Computed values

According to r²SCAN+rVV10 with HSE06 band edges, Ni(111) on AlN(10−10) (wurtzite structure) has an electron barrier height of 3.17 eV. According to r²SCAN+rVV10, Pmmn TaNi3(001) on P3121 Se(10-10) (remark: this method failed a lab check: work of separation) has a work of separation of 3.02 J/m^2. At the DFT-r2SCAN level, the HfRu/Cd₂SeTe (001) interface shows a specific interface energy γi of 0.50 J/m^2. At the r²SCAN+rVV10 level, hexagonal PtSb (101̄0)/hexagonal MoSe₂ (0001) (remark: this method failed a lab check: work of separation) shows a work of separation of 0.35 J/m^2. At the r²SCAN+rVV10 level, 1L-MoSi₂N₄/1L-GeS shows an interlayer binding energy of 19.03 meV/Å², an interfacial distance of 3.371 Å and an interface dipole Δ of -0.167 eV. According to r²SCAN+rVV10, β-Ta₂N (101̄0)/orthorhombic SrCaSi (001) (remark: this method failed a lab check: work of separation) has a work of separation of 2.02 J/m^2. At the r²SCAN with HSE06 band edges level, the CuAl/H-terminated diamond (110) interface (remark: this method failed its lab check) shows an electron barrier height of 4.92 eV and a hole barrier height of 0.38 eV. At the DFT-r2SCAN level, the AuPb₂/AlGaSb₂ (110) interface shows a specific interface energy γi of 0.47 J/m^2. According to DFT-r2SCAN, the Nb₅Si₃/Si (111) interface, with interfacial Mg has a specific interface energy γi of 1.12 J/m^2. At the r²SCAN+rVV10 level, L21 Co₂MnAl (111)/orthorhombic HfTe₅ (010) shows a work of separation of 2.21 J/m^2, a minimum atom–atom distance between film and substrate of 2.47 Å and a Φ(Co₂MnAl) − Φ(HfTe₅) of -0.30 eV. According to DFT-r2SCAN, TiPt3 on 4H-SiC(0001) has a specific interface energy γi of 1.01 J/m^2. According to r²SCAN with HSE06 band edges, Nb3Sb on CdSe(000-1) (remark: this method failed its lab check) has an electron barrier height of 0.07 eV and a hole barrier height of 1.35 eV. At the DFT-r2SCAN level, a 1L-MoS₂ channel with an a-Mg₀.₉Al₀.₁O₁.₀₅ dielectric (remark: a learned potential made the glass; this method failed its lab check) shows a mass density of the insulator of 2.874 g cm⁻³ and a high-frequency dielectric constant of the insulator of 2.842. According to r²SCAN with HSE06 band edges, Mo₃Ga/a-Al₂O₃ (remark: a learned potential made the glass; doubtful) has a hole barrier height of 4.211 eV. At the r²SCAN with HSE06 band edges level, largely disordered NiTi on amorphous Al2O3 with 2 O/nm² between them (remark: a learned potential made the glass; doubtful) shows a hole barrier height of 4.603 eV. According to r²SCAN+rVV10, fcc Co (111)/413 MAX phase AlTi₄N₃ (0001) has a work of separation of 5.19 J/m^2, a minimum atom–atom distance between film and substrate of 2.38 Å and a Φ(Co) − Φ(AlTi₄N₃) of 0.06 eV.